Computed values

Calculations on Mn3SnN in R-3m (at a pressure of 12 GPa) with PBE yield a change in volume of -11.31 %.
With HSE06@PBE, we obtain for HfZrO4 (HZO) in I4_1/a a calculated smallest direct gap of 6.278 eV.
With PBE, we obtain for CdCoO2 in P4/mmm (remark: not the ground state) a net magnetic moment of 0.75 μB per atom.
With PET-OMAD-S (machine-learned potential), we obtain for a 2D slab of GeSSe a lowest optical phonon at the zone centre (negative if imaginary) of 142.8 cm⁻¹.